With PBE, we obtain for platinum (Fm$\bar{3}$m) a spin moment per Pt atom of 0.00 μB.